[a fit to the RPA's screening (on r2SCAN's bands)] Tl₂HgCd₃Te₅ (space group Pm): inverse screening length = 1.12 Å⁻¹
[a fit to the RPA's screening (on r2SCAN's bands)] cubic barium chloride (space group Fm3̄m): inverse screening length = 1.27 Å⁻¹